Simulation summary

When In substituting for Fe in cubic BaFeO3 [Pm-3m] (1 in 8) is calculated with r2SCAN+rVV10, the density of states within about 0.4 eV of the Fermi energy is 0.127 states/eV per atom, the spin polarization around the Fermi energy is 39.87 %, the net spin magnetic moment per cell is 26.91 μ_B and the max. atomic spin moment ms is 3.392 μ_B.

When a neutral Ca antisite on the Zn site (Ca_{Zn}) (site 2 of 2) in triclinic Ca2Zn2Bi3 [P-1, triclinic] (28-atom cell) is calculated with DFT-PBEsol, the density of states within about 0.4 eV of the Fermi energy is 0.159 states/eV per atom.

When B-site Si (Si_{B}) (site 3 of 5) in trigonal AlB5N6 [P3m1, trigonal] (20% Si) is calculated with DFT-r2SCAN (remark: doubtful), the net spin magnetic moment per cell is 0.091 μ_B and the max. atomic spin moment ms is 0.016 μ_B.

We ran BEEF-vdW on tetragonal HfTaMn2 [P4/mmm, tetragonal] (remark: doubtful: it includes the strain energy of another functional's geometry) and found that its formation energy per atom is -0.2 eV atom⁻¹.

When a neutral Sc vacancy (V_{Sc}) in tetragonal ScSbO4 [I41md, tetragonal] (24-atom cell) is calculated with DFT-r2SCAN, the average outward relaxation of the first-neighbor shell around the defect is 0.081 Å and the largest displacement magnitude among host-lattice atoms is 0.320 Å.

We ran DFT-PBEsol on a (010) slab of orthorhombic K2AuCoO4 [Amm2, orthorhombic] (4.4 Å film) and found that its E_surf is 0.2 J/m2.

When a neutral Al vacancy (V_{Al}) (site 1 of 7) in monoclinic Al7P4As3 [Cm, monoclinic] (42-atom cell) is calculated with DFT-r2SCAN, the net spin magnetic moment per cell is 3 μ_B and the max. atomic spin moment ms is 0.379 μ_B.

When orthorhombic InGa5Sb3Bi2As [Pmm2, orthorhombic] is calculated with DFT-r2SCAN, the mean bond length at the Bi site for 4-fold coordination is 2.733 Å.

We ran DFT-HSE06 on Nb substituting for U in UGeTe [I4/mmm] (25% Nb) and found that its net spin magnetic moment per cell is 6.985 μ_B and its max. atomic spin moment ms is 2.394 μ_B.

We ran DFT-HSE06 on a (100) slab of monoclinic V7W2Mo2 [C2/m, monoclinic] (5.4 Å film) and found that its density of states within about 0.2 eV of the Fermi energy is 0.669 states/eV per atom.

We ran mBEEF on a neutral Bi antisite on the Te site (Bi_{Te}) (6-fold site) in monoclinic BiTeO4 [Cc, monoclinic] (24-atom cell) and found that its theoretical widest band gap in the vicinity of the Fermi level is 1.546 eV and its theoretical occupied-unoccupied gap is 0.000 eV.

When the (110) surface of Sc4PdGa3 [P4/mmm] (4.7 Å film) is calculated with DFT-r2SCAN, the density of states within about 0.2 eV of the Fermi energy is 1.139 states/eV per atom.

When monoclinic Hf4ZrSSe9 [Cm, monoclinic] is calculated with DFT (LDA) (remark: doubtful: it includes the strain energy of another functional's geometry), the formation energy per atom is -1.4 eV atom⁻¹.

When the (101) surface of W3Cr2 [P4/mmm] (11.9 Å film) is calculated with DFT-HSE06 (remark: doubtful: it includes the strain energy of another functional's geometry), the E_surf is 3.2 J/m2.

We ran r2SCAN+D3(BJ) on Ag substituting for Si (site 1 of 2) in SiSe2 [P21/c] (12.5% Ag) and found that its average distance from the dopant site to its 4 nearest neighbors is 2.761 Å and its ΔV_atom/V_atom is 0.238 %.

When a (101) slab of tetragonal V8W [I4/mmm, tetragonal] (8.5 Å film) is calculated with r2SCAN+D3(BJ), the theoretical energy gap is 0.0 eV.

When a neutral Se antisite on the W site (Se_{W}) (site 2 of 2) in monoclinic TaW2MoSe8 [Cm, monoclinic] (24-atom cell, from the pure elements) is calculated with r2SCAN+D3(BJ)-ATM, the formation enthalpy is 3.8 eV.

When a neutral Mg vacancy (V_{Mg}) in tetragonal MgPd5Bi [P4/mmm, tetragonal] (28-atom cell) is calculated with DFT-r2SCAN, the average outward relaxation of the first-neighbor shell around the defect is -0.034 Å and the largest displacement magnitude among host-lattice atoms is 0.050 Å.

When Hf-site Ti (Ti_{Hf}) in cubic HfRhCuZn [F-43m, cubic] (1 in 8) is calculated with DFT-r2SCAN, the density of states within about 0.4 eV of the Fermi energy is 0.599 states/eV per atom.

We ran HSEsol on a (0001) film of lanthanum bromide (about 11 Å thick, with I for the outermost Br) and found that its theoretical energy gap is 3.8 eV.

We ran DFT-HSE06 on orthorhombic ZrAgZnSn [Pmmm, orthorhombic] and found that its density of states within about 0.4 eV of the Fermi energy is 0.291 states/eV per atom.

We ran DFT-HSE06 on monoclinic KGeF2Cl [P21/m, monoclinic] and found that its theoretical widest band gap in the vicinity of the Fermi level is 4.662 eV and its theoretical occupied-unoccupied gap is 4.662 eV.

When a neutral Li interstitial in SrMoF6 [P312] (24-atom cell, from the pure elements) is calculated with DFT-HSE06 (remark: doubtful: it includes the strain energy of another functional's geometry), the formation enthalpy is -2.5 eV.

We ran r2SCAN+rVV10 on monoclinic NbCr2Se6 [C2/m, monoclinic] and found that its lattice constant a is 13.39 Å, its cell length b is 3.544 Å, its c is 8.427 Å, its volumetric mass density is 5.818 g/cm³, its mean NN distance is 2.510 Å and its lattice parameter β (conventional cell) is 106.8 degrees.

When a (110) film of ZrTiPd2 (about 13 Å thick (on the ordered crystal's own axes), with Zn for the outermost Pd) is calculated with DFT-HSE06, the net magnetic moment μ is 0.3 μB/atom.

We ran TASK on a (110) slab of wolframite-type magnesium molybdate (7.2 Å film) and found that its ionization potential (IP) is 7.9 eV.

When a (11-20) film of SrIn2SnO6 (about 11 Å thick (on the ordered crystal's own axes), with S for the outermost O) is calculated with DFT-r2SCAN, the theoretical Eg^dir is 2.124 eV.

When monoclinic Ba2OsHO6 [Cm, monoclinic] is calculated with DFT-r2SCAN (remark: not the ground state), the max. atomic spin moment ms is 0.435 μ_B.

When tetragonal YGeS [I4/mmm, tetragonal] is calculated with TM, the density of states within about 0.4 eV of the Fermi energy is 0.364 states/eV per atom.

When Cr5Co [Cmmm] is calculated with DFT (LDA), the density of states within about 0.2 eV of the Fermi energy is 1.723 states/eV per atom and the max. atomic spin moment ms is 0.000 μ_B.

We ran mBEEF on V substituting for Te in a sheet of Te2SeO7 (1 in 8) (remark: doubtful: it includes the strain energy of another functional's geometry) and found that its substitution energy is -3.5 eV.

We ran DFT-PBEsol on a (11-20) slab of rhombohedral NaZr2AsTe2 [R-3m, rhombohedral] (4.0 Å film) and found that its work function φ is 4.2 eV.